Within DFT (r2SCAN), Na2Ra2UO2S4 (P-1) is found to have a calculated min. direct gap of 1.46 eV and a calculated SOC-corrected band gap of 1.36 eV.
monoclinic C₁₃H₁₃CuN₃O₃ (No. 4) was studied in r2SCAN+rVV10, where its magnetic moment per atom equals 0.0 μ_B/atom.
HfPtAl5 (P4/mmm) was studied in DFT (r2SCAN), where its shortest Pt–Al distance equals 2.53 Å, its closest Al–Al contact distance equals 2.83 Å and its shortest Hf–Al distance equals 2.87 Å.
trigonal MgScSe₂ (No. 164) was studied in DFT (r2SCAN), where its shortest Sc–Se distance equals 2.69 Å and its shortest Mg–Se distance equals 2.73 Å.
cubic BaMg₃Pt (No. 221) was studied in DFT (r2SCAN), where its formation enthalpy equals -0.5 eV atom⁻¹.
monoclinic As₄Pd₄Ti₂Zr (No. 6) was studied in DFT (r2SCAN), where its number of electrons in occupied 4s states per As atom equals 1.6, its mean energy of the filled arsenic 4s states measured from the Fermi level equals -12.03 eV, its number of electrons in occupied 4p states per As atom equals 3.7 and its mean energy of the filled arsenic 4p states measured from the Fermi level equals -4.12 eV.
Within DFT (r2SCAN), trigonal CrMo₆V₂ (No. 164) is found to have a spectral extent of optical hyperbolicity of 0.00 eV and a mean imaginary dielectric constant ε₂ due to interband transitions at wavelengths of 800 to 2500 nm of 46.
Within r2SCAN+U, orthorhombic BaCuO₅Yb₂ (No. 62) is found to have a magnitude of e²qQ/h at the Cu site of 69.9 MHz and a highest NQR transition frequency for Cu of 34.9 MHz.